- Ag2CeAs2 (P-3m1): PET-OMat-S (machine-learned potential) ΔEf -0.6 eV/atom
- BaSrHfTiO6 (Pmmm): PBEsol (remark: doubtful: it includes the strain energy of another functional's geometry) ΔEf -3.3 eV/atom
- ordered SnS0.5Se0.5 (Amm2): LDA (remark: doubtful: it includes the strain energy of another functional's geometry) ΔEf -0.4 eV/atom
- FePtNi6 (P4/mmm): PBEsol ΔEf -0.1 eV/atom
- CdSiCSe (P3m1): MACE-MPA-0 (machine-learned potential) ΔEf 0.5 eV/atom
- Ti2Mo2CN (Cmmm): PW91 (remark: doubtful: it includes the strain energy of another functional's geometry) ΔEf -0.7 eV/atom
- In2GaN3 (Cmc21): LDA (remark: doubtful: it includes the strain energy of another functional's geometry) ΔEf -0.5 eV/atom
- NbMo3S4Se4 (Pm): PET-OMat-S (machine-learned potential) (remark: doubtful: it includes the strain energy of another functional's geometry) ΔEf -0.8 eV/atom
- ordered Mg0.2Zn0.8O (R3m): r2SCAN (remark: doubtful: it includes the strain energy of another functional's geometry) ΔEf -1.9 eV/atom
- TaSiC2 (P63mc): PBEsol ΔEf 0.1 eV/atom
- LaYO3 (lanthanum yttriate) (P3m1): PBE ΔEf -3.4 eV/atom
- GaAlNSb (Pmm2): revPBE (remark: doubtful: it includes the strain energy of another functional's geometry) ΔEf 0.0 eV/atom